DFT results

formula & symmetry & functional & modulus of elasticity in shear [GPa] & tensile modulus [GPa] \\
\hline
Ge4MoO11 & P-1 & DFT-PBEsol & 110 & 274 \\